First-principles data

Task: estimate the WC result for the (100) surface of InAlO3 (Pnma) (10.5 Å film) (remark: doubtful: it includes the strain energy of another functional's geometry).
Answer: surface formation energy 1.50 J/m²